{"formula": "TS(HfCl4 + H → HfCl3 + HCl, gas-phase abstraction)", "case": "doublet pathway", "xc": "ωB97X-D3(BJ)", "abs(ν_imag) [cm-1]": 429, "Hf–H bond length (additional bond between the reactants) [Å]": 2.48, "Hf–H Mayer BO (additional inter-reactant bond)": 0.16, "Hirshfeld fragment charge (first reactant) [e]": -0.12, "net spin population on the first reactant fragment": 0.93}
{"formula": "transition state for gas-phase addition of SiH4 to MoO2Cl2 to form Mo(SiH3O)(OH)Cl2", "case": "reaction path with spin multiplicity 1", "xc": "ωB97X-D3(BJ)", "abs(ν_imag) [cm-1]": 1392, "Mo–Si bond length (additional bond between the reactants) [Å]": 3.34, "Mo–Si Mayer BO (additional inter-reactant bond)": 0.26, "Mo–H bond length (additional bond between the reactants) [Å]": 2.38, "Mo–H Mayer BO (additional inter-reactant bond)": 0.14, "Hirshfeld fragment charge (first reactant) [e]": -0.05}